Calculated properties

1. hexagonal barium selenide (BaSe) (space group No. 194): HSE06 calculated minimum direct energy gap 3.06 eV, D<sub>calc</sub> 4.88 g cm⁻³, formation energy with respect to competing phases 96 meV/atom; vs measured: BaSe (NaCl type, Fm-3m): smallest direct gap = 3.66 eV (single crystal, 2 K, direct gap at X point); BaSe (cubic, Fm-3m): density = 5.02 g/cm³ (298 K)
2. Rh2AlSn (space group P4/mmm), (001) surface: r2SCAN work function Φ 4.08 eV
3. orthorhombic La<sub>2</sub>TiO<sub>5</sub>: r2SCAN+U magnetic moment per atom 0.00 Bohr magnetons per atom
4. orthorhombic nickel indium carbide (Ni<sub>3</sub>InC) (space group No. 63): r2SCAN magnetic moment per atom 0.00 Bohr magnetons per atom
5. monoclinic Cu(BF<sub>4</sub>)F<sub>2</sub> (space group No. 14): r2SCAN+rVV10 incompressibility 28 GPa
6. triclinic Rh<sub>2</sub>Ge<sub>3</sub>Te<sub>3</sub> (space group No. 1): r2SCAN+rVV10 modulus of elasticity in shear 60 GPa, Young's modulus E 151 GPa
7. rhombohedral Sr<sub>3</sub>P<sub>2</sub>O (space group No. 167): HSE06 calculated E<sub>gap</sub> 2.02 eV
8. Re17OsGeAs41 (space group Cm): r2SCAN+rVV10 magnetic moment per atom 0.00 Bohr magnetons per atom
9. rhombohedral strontium bismuth telluride (Sr<sub>5</sub>Bi<sub>2</sub>Te<sub>2</sub>) (space group No. 146): r2SCAN+rVV10 D<sub>calc</sub> 5.56 g cm⁻³, formation energy with respect to competing phases 40 meV/atom, cohesive energy 3.71 eV/atom
10. monoclinic Si<sub>17</sub>O<sub>6</sub>N<sub>14</sub>(001) surface (space group No. 4): r2SCAN (remark: may be polar) surface energy per unit area 1.54 J/m²
11. monoclinic sodium tantalum gallium phosphide (Na<sub>10</sub>TaGaP<sub>6</sub>) (space group No. 14): r2SCAN D<sub>calc</sub> 2.84 g cm⁻³, formation energy with respect to competing phases -5 meV/atom, cohesive energy 2.93 eV/atom
12. SmCu2Si2 (space group I4/mmm): r2SCAN V/N 16.0 Å³ per atom
13. C14 MoBe2 (space group P63/mmc): r2SCAN modulus of elasticity in shear 163 GPa, Young's modulus E 387 GPa
14. orthorhombic Zr-Ir-Au-In compound Zr<sub>2</sub>IrAu<sub>2</sub>In (space group No. 38): LDA magnetic moment per atom 0.00 Bohr magnetons per atom
15. trigonal Fe-Rh-Zn compound Fe<sub>2</sub>Rh<sub>3</sub>Zn(11-20) surface (space group No. 164): r2SCAN work function Φ 4.72 eV
16. orthorhombic nickel platinum silicide (Ni<sub>2</sub>PtSi<sub>6</sub>) (space group No. 71), (031) surface plane, non-spin-polarized: LDA surface energy per unit area 1.15 J/m²
17. Mg4ZrS5 (space group P63/mmc): r2SCAN incompressibility 90 GPa
18. B2 SrO(100) surface: r2SCAN (remark: perhaps lowered by a distortion) surface energy per unit area 0.62 J/m²
19. Zr5In7Al5Sn3 (space group F222), (101) surface: LDA surface energy per unit area 1.25 J/m²
20. Ru2IrPt2Au2 (space group Pnma): r2SCAN D<sub>calc</sub> 18.34 g cm⁻³, formation energy with respect to competing phases 42 meV/atom, cohesive energy 5.41 eV/atom, density of states at the Fermi energy 0.62 per eV per atom
21. orthorhombic nickel zinc arsenide (NiZnAs) (space group No. 62): r2SCAN incompressibility 116 GPa
22. Ba3SnGe3Se (space group Fmm2): r2SCAN magnetic moment per atom 0.00 Bohr magnetons per atom
23. orthorhombic strontium tantalum nitride (Sr<sub>2</sub>TaN<sub>3</sub>) (space group No. 36), (100) surface plane: r2SCAN surface energy per unit area 0.75 J/m²
24. cubic zirconium iridium antimonide (ZrIrSb) (space group No. 216): r2SCAN V/N 21.1 Å³ per atom